At the scalar-relativistic r²SCAN level, an isolated pair of neutral Cr and In atoms (lowest electronic state found, relative to the separate atoms) (remark: not checked against measurements) shows an interaction energy (1.2 Å apart) of 68.36 eV, an interaction energy (1.3 Å apart) of 45.38 eV, an interaction energy (1.4 Å apart) of 30.13 eV, an interaction energy (1.5 Å apart) of 20.10 eV, an interaction energy (1.6 Å apart) of 13.40 eV and an interaction energy (1.8 Å apart) of 5.571 eV.
At the scalar-relativistic ωB97M-V level, a free pair of neutral magnesium and cesium atoms (most stable electronic state found, E = 0 for the dissociated atoms) (remark: not checked against measurements) shows an interaction energy (1.8 Å apart) of 10.96 eV, an interaction energy (2 Å apart) of 6.555 eV, an interaction energy (2.2 Å apart) of 4.150 eV, an interaction energy (2.4 Å apart) of 2.733 eV, an interaction energy (2.6 Å apart) of 1.844 eV and an interaction energy (2.8 Å apart) of 1.259 eV.
According to scalar-relativistic LDA, an isolated pair of neutral F and Tc atoms (lowest electronic state found, relative to the separate atoms) (remark: not checked against measurements) has an interaction energy (0.5 Å apart) of 772.9 eV, an interaction energy (0.6 Å apart) of 419.5 eV, an interaction energy (0.7 Å apart) of 227.9 eV, an interaction energy (0.8 Å apart) of 127.1 eV, an interaction energy (0.9 Å apart) of 72.65 eV and an interaction energy (1 Å apart) of 41.59 eV.
According to scalar-relativistic LDA, a free pair of neutral bromine and rhenium atoms (most stable electronic state found, E = 0 for the dissociated atoms) (remark: not checked against measurements; lacks spin-orbit coupling, which matters here) has an interaction energy (1.1 Å apart) of 130.0 eV, an interaction energy (1.2 Å apart) of 81.46 eV, an interaction energy (1.3 Å apart) of 50.89 eV, an interaction energy (1.4 Å apart) of 31.38 eV, an interaction energy (1.5 Å apart) of 18.83 eV and an interaction energy (1.6 Å apart) of 10.53 eV.
At the scalar-relativistic PBE0 level, a free pair of neutral manganese and osmium atoms (most stable electronic state found, E = 0 for the dissociated atoms) (remark: not checked against measurements; lacks spin-orbit coupling, which matters here) shows an interaction energy (1 Å apart) of 131.3 eV, an interaction energy (1.1 Å apart) of 76.83 eV, an interaction energy (1.2 Å apart) of 44.20 eV, an interaction energy (1.3 Å apart) of 24.83 eV, an interaction energy (1.4 Å apart) of 13.55 eV and an interaction energy (1.5 Å apart) of 7.154 eV.
According to scalar-relativistic LDA, a free pair of neutral calcium and gold atoms (most stable electronic state found, E = 0 for the dissociated atoms) (remark: not checked against measurements) has an interaction energy (0.3 Å apart) of 8985.3 eV, an interaction energy (0.35 Å apart) of 6031.8 eV, an interaction energy (0.4 Å apart) of 4155.9 eV, an interaction energy (0.45 Å apart) of 2932.9 eV, an interaction energy (0.5 Å apart) of 2125.1 eV and an interaction energy (0.6 Å apart) of 1190.8 eV.
According to scalar-relativistic r²SCAN, an isolated pair of neutral As and Y atoms (lowest electronic state found, relative to the separate atoms) (remark: not checked against measurements) has an interaction energy (1.3 Å apart) of 45.99 eV, an interaction energy (1.4 Å apart) of 30.37 eV, an interaction energy (1.5 Å apart) of 19.83 eV, an interaction energy (1.6 Å apart) of 12.32 eV, an interaction energy (1.8 Å apart) of 3.679 eV and an interaction energy (2 Å apart) of -0.693 eV.
According to scalar-relativistic CCSD(T), a free pair of neutral iridium and mercury atoms (most stable electronic state found, E = 0 for the dissociated atoms) (remark: not checked against measurements; lacks spin-orbit coupling, which matters here) has an interaction energy (1.2 Å apart) of 145.0 eV, an interaction energy (1.4 Å apart) of 62.14 eV, an interaction energy (1.5 Å apart) of 40.68 eV, an interaction energy (1.6 Å apart) of 26.57 eV, an interaction energy (1.8 Å apart) of 11.01 eV and an interaction energy (2.2 Å apart) of 1.163 eV.
At the scalar-relativistic PBE0 level, a free pair of neutral phosphorus and ruthenium atoms (most stable electronic state found, E = 0 for the dissociated atoms) (remark: not checked against measurements) shows an interaction energy (0.5 Å apart) of 1222.5 eV, an interaction energy (0.6 Å apart) of 700.3 eV, an interaction energy (0.7 Å apart) of 425.7 eV, an interaction energy (0.8 Å apart) of 265.3 eV, an interaction energy (0.9 Å apart) of 164.4 eV and an interaction energy (1 Å apart) of 99.69 eV.
According to scalar-relativistic CCSD(T), a free pair of neutral helium and tin atoms (most stable electronic state found, E = 0 for the dissociated atoms) (remark: not checked against measurements) has an interaction energy (1.4 Å apart) of 4.227 eV, an interaction energy (1.5 Å apart) of 2.863 eV, an interaction energy (1.6 Å apart) of 1.964 eV, an interaction energy (1.8 Å apart) of 0.950 eV, an interaction energy (2 Å apart) of 0.463 eV and an interaction energy (2.2 Å apart) of 0.219 eV.
According to scalar-relativistic PBE0, a free pair of neutral palladium and mercury atoms (most stable electronic state found, E = 0 for the dissociated atoms) (remark: not checked against measurements) has an interaction energy (0.4 Å apart) of 8193.1 eV, an interaction energy (0.45 Å apart) of 5706.2 eV, an interaction energy (0.5 Å apart) of 4096.2 eV, an interaction energy (0.6 Å apart) of 2263.7 eV, an interaction energy (0.7 Å apart) of 1304.2 eV and an interaction energy (0.8 Å apart) of 767.0 eV.
At the scalar-relativistic CCSD(T) level, an isolated pair of neutral Xe and La atoms (lowest electronic state found, relative to the separate atoms) (remark: not checked against measurements; less sure, as one determinant describes the pair poorly) shows an interaction energy (1.1 Å apart) of 246.9 eV and an interaction energy (1.4 Å apart) of 94.06 eV.
At the scalar-relativistic Hartree-Fock level, a free pair of neutral oxygen and osmium atoms (most stable electronic state found, E = 0 for the dissociated atoms) (remark: not checked against measurements) shows an interaction energy (0.2 Å apart) of 9483.7 eV, an interaction energy (0.25 Å apart) of 5829.5 eV, an interaction energy (0.3 Å apart) of 3781.7 eV, an interaction energy (0.35 Å apart) of 2519.8 eV, an interaction energy (0.4 Å apart) of 1736.9 eV and an interaction energy (0.45 Å apart) of 1235.6 eV.
According to scalar-relativistic ωB97M-V, an isolated pair of neutral N and Xe atoms (lowest electronic state found, relative to the separate atoms) (remark: not checked against measurements) has an interaction energy (0.2 Å apart) of 7025.3 eV, an interaction energy (0.25 Å apart) of 4340.4 eV, an interaction energy (0.3 Å apart) of 2862.4 eV, an interaction energy (0.35 Å apart) of 1997.3 eV, an interaction energy (0.4 Å apart) of 1446.0 eV and an interaction energy (0.45 Å apart) of 1063.5 eV.
According to scalar-relativistic r²SCAN, a free pair of neutral iodine and mercury atoms (most stable electronic state found, E = 0 for the dissociated atoms) (remark: not checked against measurements) has an interaction energy (0.4 Å apart) of 9015.4 eV, an interaction energy (0.45 Å apart) of 6318.5 eV, an interaction energy (0.5 Å apart) of 4587.4 eV, an interaction energy (0.6 Å apart) of 2579.9 eV, an interaction energy (0.7 Å apart) of 1499.1 eV and an interaction energy (0.8 Å apart) of 907.7 eV.
According to scalar-relativistic MP2, a free pair of neutral sodium and phosphorus atoms (most stable electronic state found, E = 0 for the dissociated atoms) (remark: not checked against measurements) has an interaction energy (1.4 Å apart) of 10.45 eV, an interaction energy (1.5 Å apart) of 7.773 eV, an interaction energy (1.6 Å apart) of 5.819 eV, an interaction energy (1.8 Å apart) of 2.579 eV, an interaction energy (2 Å apart) of 0.734 eV and an interaction energy (2.2 Å apart) of -0.396 eV.
At the scalar-relativistic r²SCAN level, a free pair of neutral neon and chromium atoms (most stable electronic state found, E = 0 for the dissociated atoms) (remark: not checked against measurements) shows an interaction energy (1.5 Å apart) of 5.291 eV, an interaction energy (1.6 Å apart) of 3.605 eV, an interaction energy (1.8 Å apart) of 1.600 eV, an interaction energy (2 Å apart) of 0.766 eV, an interaction energy (2.2 Å apart) of 0.394 eV and an interaction energy (2.4 Å apart) of 0.212 eV.
According to scalar-relativistic PBE0, a free pair of neutral germanium and cesium atoms (most stable electronic state found, E = 0 for the dissociated atoms) (remark: not checked against measurements) has an interaction energy (0.3 Å apart) of 10319.8 eV, an interaction energy (0.35 Å apart) of 6995.8 eV, an interaction energy (0.4 Å apart) of 4884.1 eV, an interaction energy (0.45 Å apart) of 3433.6 eV, an interaction energy (0.5 Å apart) of 2488.3 eV and an interaction energy (0.6 Å apart) of 1408.7 eV.
At the scalar-relativistic r²SCAN level, a free pair of neutral iron and tellurium atoms (most stable electronic state found, E = 0 for the dissociated atoms) (remark: not checked against measurements) shows an interaction energy (0.7 Å apart) of 644.5 eV, an interaction energy (0.8 Å apart) of 397.6 eV, an interaction energy (0.9 Å apart) of 252.9 eV, an interaction energy (1 Å apart) of 162.3 eV, an interaction energy (1.1 Å apart) of 102.4 eV and an interaction energy (1.2 Å apart) of 65.37 eV.
At the scalar-relativistic LDA level, a free pair of neutral fluorine and scandium atoms (most stable electronic state found, E = 0 for the dissociated atoms) (remark: not checked against measurements) shows an interaction energy (0.9 Å apart) of 44.97 eV, an interaction energy (1 Å apart) of 25.83 eV, an interaction energy (1.1 Å apart) of 13.34 eV, an interaction energy (1.2 Å apart) of 4.965 eV, an interaction energy (1.3 Å apart) of -0.559 eV and an interaction energy (1.4 Å apart) of -4.021 eV.
At the scalar-relativistic CCSD(T) level, an isolated pair of neutral Pd and Ta atoms (lowest electronic state found, relative to the separate atoms) (remark: not checked against measurements) shows an interaction energy (0.4 Å apart) of 7576.1 eV, an interaction energy (0.45 Å apart) of 5243.8 eV, an interaction energy (0.5 Å apart) of 3687.4 eV, an interaction energy (0.6 Å apart) of 1970.3 eV, an interaction energy (0.7 Å apart) of 1121.1 eV and an interaction energy (0.8 Å apart) of 650.4 eV.
According to scalar-relativistic r²SCAN, a free pair of neutral selenium and yttrium atoms (most stable electronic state found, E = 0 for the dissociated atoms) (remark: not checked against measurements) has an interaction energy (0.3 Å apart) of 8440.7 eV, an interaction energy (0.35 Å apart) of 5702.9 eV, an interaction energy (0.4 Å apart) of 3944.4 eV, an interaction energy (0.45 Å apart) of 2833.5 eV, an interaction energy (0.5 Å apart) of 2108.2 eV and an interaction energy (0.6 Å apart) of 1133.5 eV.
At the scalar-relativistic LDA level, a free pair of neutral hydrogen and rhenium atoms (most stable electronic state found, E = 0 for the dissociated atoms) (remark: not checked against measurements; lacks spin-orbit coupling, which matters here) shows an interaction energy (1 Å apart) of 6.799 eV, an interaction energy (1.1 Å apart) of 2.712 eV, an interaction energy (1.2 Å apart) of 0.164 eV, an interaction energy (1.3 Å apart) of -1.383 eV and an interaction energy (1.4 Å apart) of -2.265 eV.
According to scalar-relativistic Hartree-Fock, a free pair of neutral lithium and bismuth atoms (most stable electronic state found, E = 0 for the dissociated atoms) (remark: not checked against measurements) has an interaction energy (0.125 Å apart) of 10164.1 eV, an interaction energy (0.15 Å apart) of 7209.9 eV, an interaction energy (0.2 Å apart) of 4024.6 eV, an interaction energy (0.25 Å apart) of 2507.2 eV, an interaction energy (0.3 Å apart) of 1669.5 eV and an interaction energy (0.35 Å apart) of 1151.7 eV.